1. freestanding (011)-oriented monoclinic HfO<sub>2</sub> (P21/c) thin film with a thickness of 8 cation layers, 2 F in place of one O, substitution density 2 per 37 Å² on each surface: one-shot HSE06 on r²SCAN+rVV10 orbitals and geometries (remark: not checked against measurements) surface formation energy (mean of both faces, relative to the crystal and free HF and H2O at 0 K) -0.5 J/m², relative energy ΔE with the bulk m-phase (P21/c) and isolated HF and H<sub>2</sub>O at 0 K as reference states -140.2 meV per cation, reaction energy relative to the bare film per O replaced by 2 F, consuming HF and releasing H<sub>2</sub>O (negative if favorable) -2.439 eV, IP − IP_bare (each from the bulk valence band edge and averaged over both faces) 3.39 eV
2. freestanding (110)-oriented Hf<sub>0.5</sub>Zr<sub>0.5</sub>O<sub>2</sub> thin film 8 cation layers thick, cut from the ferroelectric orthorhombic Pca2_1 phase, both faces modified, each with 1 × (2 F replacing one O) per 37 Å² cell, Hf and Zr occupying alternate planes, polar along c: one-shot HSE06 on r²SCAN+rVV10 orbitals and geometries (remark: not checked against measurements) surface formation energy (mean of both faces, relative to the crystal and free HF and H2O at 0 K) 0.3 J/m², relative energy ΔE with the bulk m-phase (P21/c) and isolated HF and H<sub>2</sub>O at 0 K as reference states 140.9 meV per cation, ΔE<sub>bulk</sub> of the parent phase relative to the m-phase (P21/c) 66.7 meV per cation, reaction energy relative to the bare film per O replaced by 2 F, consuming HF and releasing H<sub>2</sub>O (negative if favorable) -3.065 eV, IP − IP_bare (each from the bulk valence band edge and averaged over both faces) 2.16 eV
3. freestanding (111)-oriented ZrO<sub>2</sub> thin film 10 cation layers thick, cut from the ferroelectric orthorhombic Pca2_1 phase, P ∥ c, OH⁻(ads) on the P+ face and H⁺(ads) on the P− face, 1 of each per 46 Å² cell: one-shot HSE06 on r²SCAN+rVV10 orbitals and geometries (remark: not checked against measurements) surface formation energy (mean of both faces, relative to the crystal and free H2O at 0 K) 0.9 J/m², energy measured from the monoclinic (P21/c) bulk and a reservoir of free H<sub>2</sub>O at 0 K 193.2 meV per cation, ΔE<sub>bulk</sub> of the parent phase relative to the m-phase (P21/c) 62.4 meV per cation, total-energy change per pair of compensating surface charges, relative to the bare film, with H<sub>2</sub>O consumed (negative if favored) -2.607 eV